First-principles data

Co3Cu4Pt [P3m1, No. 156] by EAM (force field) (remark: without LO-TO splitting) -> highest zone-center phonon frequency 299 cm-1
Co3PtPd8Ni4 [R3m, No. 160] by PBE -> density of states within about 0.4 eV of the Fermi level 1.328 states/eV per atom, spin polarisation near the Fermi level -54.86 %, largest spin moment on one atom 1.954 μB
Ta3VO10 [Pm, No. 6], (001) biaxial strain, ε = +2% by PBE -> volume 14.1 Å³/atom
NaSrIn3P4 [P-43m, No. 215] by PBEsol -> lowest optical phonon at the zone centre (negative if imaginary) 63.05 cm⁻¹
GaBP2 [R3m, No. 160], (0001) biaxial strain, ε = +1.6% by PBE -> calculated smallest direct gap 1.022 eV
Mn2Pd [P-3m1, No. 164] by SCAN (remark: doubtful) -> formation energy 0.43 eV/atom
FePtPdNi [Pmmm] by PBEsol -> formation energy -0.12 eV/atom
BaSrZrTiO6 [Pmm2, No. 25], uniaxial strain ε = -1.6% along [001] by rigid-ion Morse (force field) (remark: doubtful) -> energy relative to the unstrained cell 2.906 meV/atom, uniaxial stress, positive in tension -4.326 GPa
RuCo3 [R-3m] by PET-OMat-S (machine-learned potential) -> volume 11.8 Å³/atom
YSc2In2N5 [Cmcm, No. 63] by PET-OMAD-S (machine-learned potential) -> volume 12.4 Å³/atom
Ga5P3As2 [I-4m2, No. 119] by GFN1-xTB (tight binding) -> volume 23.0 Å³/atom
Y4AlN5 [R-3m, No. 166] by MACE-MPA-0 (machine-learned potential) -> shear modulus (Hill average) 85.83 GPa, Young's modulus (Hill average) 219.8 GPa, elastic constant C11 291.0 GPa, elastic constant C12 125.5 GPa, elastic constant C13 81.32 GPa, elastic constant C33 342.1 GPa
Ba2HfPbO6 [P4/mmm, No. 123] by PBEsol -> density 8.377 g/cm³, mean distance to the nearest neighbour 2.260 Å, lattice constant a 4.220 Å, lattice constant c 8.420 Å, mean distance from the Hf site to its 4 nearest neighbours 2.075 Å
AlFeP2S6, two-dimensional structure, uniaxially strained by +2.4% along a shortest lattice vector by PBEsol -> largest spin moment on one atom 2.684 μB, energy relative to the unstrained cell 3.676 meV/atom, uniaxial stress, positive in tension 1.728 N/m
cubic LaAlO3 [Pm-3m], -1.5% uniaxial strain along [111] by LDA (remark: without LO-TO splitting) -> highest zone-center phonon frequency 718 cm-1
AgPb4O4Cl, two-dimensional structure by PBEsol -> calculated band gap 2.87 eV